Within r2SCAN, orthorhombic B4Mn2Sc (Immm, no. 71) is found to have a highest magnetic moment on any atom of 2.55 μB, a magnetization of 0.00 T, an unsigned degree of spin polarisation at EF of 0.00 % and an energetic preference for ferromagnetism over the lowest-lying alternative ordering of -14 meV per magnetic atom.